Simulation summary

elementary step CH3CH2OH* → CH3CHOH* + H* on Mo(110) precovered with 2.3 cyclopentadienyl groups per nm², supercell area of 1.75 nm² | harmonic transition-state theory on optB88-vdW//rev-vdW-DF2 (remark: the same calculation in rev-vdW-DF2 missed its lab check on clean surfaces' barriers; any barrier to entering the layer is left out) | decadic logarithm of the reactive sticking coefficient at 300 °C in the absence of blocking by the layer: -4.5
dissociation of adsorbed HCOOH into adsorbed HCO and adsorbed OH on Ru(10-15) bearing 1.2 1,3-cyclohexadiene molecules per nm², 1.69 nm² cell, chd: 1,3-cyclohexadiene | harmonic transition-state theory on optB88-vdW//rev-vdW-DF2 (remark: the same calculation in rev-vdW-DF2 missed its lab check on clean surfaces' barriers; any barrier to entering the layer is left out) | decadic logarithm of the reactive sticking coefficient at 300 °C in the absence of blocking by the layer: 0.0
the reaction IrF6* → IrF5* + F* on Ir(211) precovered with 7.3 CO per nm², 1.09 nm² cell | harmonic transition-state theory on r2SCAN+rVV10//rev-vdW-DF2 (remark: the same calculation in rev-vdW-DF2 missed its lab check on clean surfaces' barriers; the layer has a lower arrangement that the search missed; the barrier may be too high, as the path starts above the reactants' lowest state; the layer rearranges into a higher form than its reference, and a lower one may exist; any barrier to entering the layer is left out; may be too fast, as any rise to the separated fragments isn't counted) | decadic logarithm of the reactive sticking coefficient at 300 °C in the absence of blocking by the layer: 0.0
formation of Al(CH3)2* and H* from AlH(CH3)2* on the Al/Ir-terminated IrAl(110) slab with CH3 preadsorbed at a surface density of 7.8 nm⁻², supercell area of 1.02 nm² | harmonic transition-state theory on optB88-vdW//rev-vdW-DF2 (remark: the same calculation in rev-vdW-DF2 missed its lab check on clean surfaces' barriers; the surface itself rearranges; the layer rearranges into a higher form than its reference, and a lower one may exist; any barrier to entering the layer is left out) | decadic logarithm of the reactive sticking coefficient at 300 °C in the absence of blocking by the layer: -11.0
reaction SiH2I2* → SiH2I* + I* on Si-terminated tetragonal MoSi2(112) precovered with 2.4 (CH3)3CN per nm², supercell area of 1.65 nm² | harmonic transition-state theory on RPBE//rev-vdW-DF2 (remark: any barrier to entering the layer is left out) | decadic logarithm of the reactive sticking coefficient at 300 °C in the absence of blocking by the layer: -19.9
reaction Ni(CH2CHCH2)(Cp)* → Ni(CH2CHCH2)* + (Cp)* on Ni-terminated δ-Ni2Si(100) (axes b < a < c) precovered with 7.6 H per nm², supercell area of 1.05 nm² | harmonic transition-state theory on rev-vdW-DF2 (remark: this method missed its lab check on clean surfaces' barriers; the layer rearranges into a higher form than its reference, and a lower one may exist; may be too fast, as any rise to the separated fragments isn't counted) | decadic logarithm of the reactive sticking coefficient at 300 °C in the absence of blocking by the layer: 0.0
the reaction Rh(C2H4)2(acac)* → Rh(C2H4)2* + acac* on Rh(111) precovered with 11.4 Al per nm², 1.57 nm² cell, acac: acetylacetonate | harmonic transition-state theory on optB88-vdW//rev-vdW-DF2 (remark: the same calculation in rev-vdW-DF2 missed its lab check on clean surfaces' barriers; the layer has a lower arrangement that the search missed; the surface itself rearranges; the search may have missed a lower arrangement of the layer; may be too fast, as any rise to the separated fragments isn't counted) | log₁₀ of the surface reaction probability per collision from the gas phase at 300 °C: 0.0
the reaction AlCpI2* → AlCpI* + I* on Al-terminated NiAl(100) | harmonic transition-state theory on r2SCAN+rVV10//rev-vdW-DF2 (remark: the same calculation in rev-vdW-DF2 missed its lab check on barriers) | log₁₀ of the surface reaction probability per collision from the gas phase at 300 °C: 0.0
surface step SiH3CH3* → CH3* + SiH3* on Si-terminated tetragonal WSi2(112) with a preadsorbed F coverage of 16.9 nm⁻², supercell area of 1.24 nm² | harmonic transition-state theory on optB88-vdW//rev-vdW-DF2 (remark: the same calculation in rev-vdW-DF2 missed its lab check on clean surfaces' barriers; the layer has a lower arrangement that the search missed; the barrier may be too high, as the path starts above the reactants' lowest state; the surface itself rearranges; counts from the reactant's rearranged layer; the top may be too high, as its layer is in a higher form than the reactant's; may include a further rebuilding of the surface; only an estimate, as no saddle converged) | decadic logarithm of the reactive sticking coefficient at 300 °C in the absence of blocking by the layer: -51.3
step SiH2I2* → SiH2I* + I* on Cl-precovered CsCl-type RuSi(110) (Ru/Si termination, 7.2 Cl nm⁻²), supercell area of 0.97 nm² | harmonic transition-state theory on optB88-vdW//rev-vdW-DF2 (remark: the same calculation in rev-vdW-DF2 missed its lab check on clean surfaces' barriers; the surface itself rearranges; any barrier to entering the layer is left out; only an estimate, as no saddle converged) | decadic logarithm of the reactive sticking coefficient at 300 °C in the absence of blocking by the layer: -1.4
decomposition of adsorbed SiHCl3 to adsorbed SiCl3 and adsorbed H on silicon-terminated C54 TiSi2(111) with 5.9 preadsorbed iodine atoms per square nanometer, supercell area of 1.36 nm² | harmonic transition-state theory on RPBE//rev-vdW-DF2 (remark: the layer has a lower arrangement that the search missed; the barrier may be too high, as the path starts above the reactants' lowest state; the surface itself rearranges; the layer rearranges into a higher form than its reference, and a lower one may exist; may be too fast, as any rise to the separated fragments isn't counted) | decadic logarithm of the reactive sticking coefficient at 300 °C in the absence of blocking by the layer: -31.2
reaction Ni(iPr-dad)2* → Ni(CH3CH(CH3)NCHCHNC(CH3)CH3)(iPr-dad)* + H* on Ni/Si-terminated NiSi(111) precovered with 3.9 Cl per nm², 1.54 nm² cell, iPr-dad: 1,4-diisopropyl-1,4-diazabutadiene | harmonic transition-state theory on RPBE//rev-vdW-DF2 (remark: the layer rearranges into a higher form than its reference, and a lower one may exist; the search may have missed a lower arrangement of the layer; any barrier to entering the layer is left out; may be too fast, as any rise to the separated fragments isn't counted) | decadic logarithm of the reactive sticking coefficient at 300 °C in the absence of blocking by the layer: -21.3
reaction AlH(CH3)2* → AlH(CH3)* + CH3* on Al-terminated θ-CuAl2(001) precovered with 3.8 (Cp) per nm², supercell area of 1.83 nm² | harmonic transition-state theory on rev-vdW-DF2 (remark: this method missed its lab check on clean surfaces' barriers; the barrier may be far too high, as the path may not begin at the reactant's lowest pose; the saddle has no imaginary mode on a rigid slab; the surface itself rearranges; the layer rearranges into a higher form than its reference, and a lower one may exist; the search may have missed a lower arrangement of the layer) | decadic logarithm of the reactive sticking coefficient at 300 °C in the absence of blocking by the layer: -11.6
dissociation of SiH3N(CH3)2* into N(CH3)2* and SiH3* on the Si-terminated CoSi2(111) slab precovered by CH2CHCH2 at 6.3 per nm², supercell area of 1.12 nm² | harmonic transition-state theory on optB88-vdW//rev-vdW-DF2 (remark: the same calculation in rev-vdW-DF2 missed its lab check on clean surfaces' barriers; the barrier may be too high, as the path starts above the reactants' lowest state; the surface itself rearranges; the layer rearranges into a higher form than its reference, and a lower one may exist; the search may have missed a lower arrangement of the layer; the barrier may be too low, as DFT didn't follow the whole path; a lower path may have been missed; may be too fast, as any rise to the separated fragments isn't counted) | decadic logarithm of the reactive sticking coefficient at 300 °C in the absence of blocking by the layer: -64.7
reaction Pt(CH3)2(CO)2* → Pt(CH3)(CO)2* + CH3* on Si-terminated PtSi(011) (axes b < a < c) precovered with 5.7 Cl per nm², supercell area of 1.58 nm² | harmonic transition-state theory on optB88-vdW//rev-vdW-DF2 (remark: the same calculation in rev-vdW-DF2 missed its lab check on clean surfaces' barriers; may be too fast, as any rise to the separated fragments isn't counted) | decadic logarithm of the reactive sticking coefficient at 300 °C in the absence of blocking by the layer: -17.5
reaction Co(CO)4* → Co(CO)3* + CO* on Co/Si-terminated CoSi(100) precovered with 5.1 CH3 per nm², supercell area of 1.17 nm² | harmonic transition-state theory on optB88-vdW//rev-vdW-DF2 (remark: the same calculation in rev-vdW-DF2 missed its lab check on clean surfaces' barriers; the barrier may be too low, as DFT didn't follow the whole path; no saddle was found on the path; may be too fast, as any rise to the separated fragments isn't counted) | decadic logarithm of the reactive sticking coefficient at 300 °C in the absence of blocking by the layer: 0.0
reaction Sc(MeCp)3* → Sc(cyclo[C(CH2)CHCHCHCH])(MeCp)2* + H* on Al/Sc-terminated Al3Sc(111) precovered with 6.9 H per nm², supercell area of 2.03 nm² | harmonic transition-state theory on RPBE//rev-vdW-DF2 (remark: the barrier may be too high, as the path starts above the reactants' lowest state; the search may have missed a lower arrangement of the layer; any barrier to entering the layer is left out; may be too fast, as any rise to the separated fragments isn't counted) | decadic logarithm of the reactive sticking coefficient at 300 °C in the absence of blocking by the layer: -20.4
the reaction HCl* → Cl* + H* on Al-terminated Al3Ta(110) precovered with 8.6 Cl per nm², 1.4 nm² cell | harmonic transition-state theory on optB88-vdW//rev-vdW-DF2 (remark: the same calculation in rev-vdW-DF2 missed its lab check on clean surfaces' barriers; the layer has a lower arrangement that the search missed; the surface itself rearranges; may include a further rebuilding of the surface) | decadic logarithm of the reactive sticking coefficient at 300 °C in the absence of blocking by the layer: -6.3
IrCl(CO)3* → Ir(CO)3* + Cl* elementary reaction on Si-terminated IrSi ((011) facet, axes b < a < c) with an H precoverage of 10.2 per nm², supercell area of 1.57 nm² | harmonic transition-state theory on rev-vdW-DF2 (remark: this method missed its lab check on clean surfaces' barriers; the layer rearranges into a higher form than its reference, and a lower one may exist; any barrier to entering the layer is left out; may be too fast, as any rise to the separated fragments isn't counted) | decadic logarithm of the reactive sticking coefficient at 300 °C in the absence of blocking by the layer: 0.0
reaction Al(CH3)3* → Al(CH3)2* + CH3* on Al-terminated γ-TiAl(110) precovered with 17.5 Al per nm², supercell area of 1.37 nm² | harmonic transition-state theory on r2SCAN+rVV10//rev-vdW-DF2 (remark: the same calculation in rev-vdW-DF2 missed its lab check on clean surfaces' barriers; the slab's lower magnetic state isn't used) | log₁₀ of the surface reaction probability per collision from the gas phase at 300 °C: 0.0